First-principles data

a search for surface states (r²SCAN) run on BeAl2SiP4 (I-4) finished: calculated in-gap extent of unoccupied surface states below the bulk CBM = 0.49 eV, calculated energy by which filled surface states extend into the bandgap = 0.01 eV, calculated total extent of surface states into the band gap = 0.49 eV
r²SCAN+rVV10 run on tetragonal EuHg23Cd8S32 (P-42m) (remark: the magnetic order is undecided) finished: magnetic moment = 0.11 Bohr magnetons per atom
r²SCAN+rVV10 run on HgGa2SnAsP3 (Cm) finished: density = 5.63 g/cm3, formation energy with respect to competing phases = 55 meV per atom, atomization energy per atom = 3.22 eV atom⁻¹
r²SCANh run on monoclinic Mg13BeSn13SiP28 (C2) finished: volume = 24.1 Å³ per atom
r²SCAN+U run on monoclinic Ni2TiSi2O8 (P21) finished: magnetic moment = 0.00 Bohr magnetons per atom
r²SCAN+rVV10 run on trigonal ScInB (P-3m1) finished: density = 5.72 g/cm3, formation energy with respect to competing phases = 138 meV per atom, atomization energy per atom = 4.95 eV atom⁻¹, density of states at the Fermi level = 0.64 per eV per atom
a search for hops corrected in HSE06 (with a learned potential, which alone relaxed some or all structures) run on cubic cesium hexaiodostannate(IV) (Fm-3m), ion: I, by: vacancy, directions: 1 (remark: here with no correction for the supercell's size) finished: activation energy for iodine migration by the vacancy mechanism along the most favourable path, calculated with HSE06 = 0.60 eV
r2SCAN run on trigonal Sr2BiFeSb2O12 (P312) finished: ΔEf = -1.83 eV atom⁻¹
r2SCAN run on tetragonal Bi2P3N7 (P-421m) finished: ΔEf = -0.24 eV atom⁻¹
r²SCAN+rVV10 run on PdPtIn2 (Fm-3m), (331) surface finished: electron work function = 4.55 eV
r2SCAN run on Ti7Nb2N9 (R-3m) finished: density = 6.12 g/cm3, formation energy with respect to competing phases = 6 meV per atom, atomization energy per atom = 6.73 eV atom⁻¹, density of states at the Fermi level = 0.46 per eV per atom
r²SCAN+rVV10 run on Cs2AgVSe4 (Fddd) finished: modulus of rigidity (G) = 6 GPa, Young's modulus = 15 GPa
the study of a defect (r²SCAN, against HSE06's band edges, with one trapped carrier's self-interaction removed) run on tetragonal LiCuMg2Te2I2 (P-421m), antisite lithium on the magnesium sublattice finished: defect formation energy at mid-gap under the most favorable growth conditions = -0.08 eV
r2SCAN run on monoclinic Rh3PtGe4(011) surface (Pm), slab: large finished: H adsorption energy (r2SCAN) = -0.33 eV
r2SCAN run on monoclinic rubidium ditungstate (C2/c) finished: density = 4.99 g/cm3, formation energy with respect to competing phases = 67 meV per atom, atomization energy per atom = 5.71 eV atom⁻¹
r2SCAN run on Be2TaN3 (Cmc21) finished: ε_elec from r2SCAN = 6.16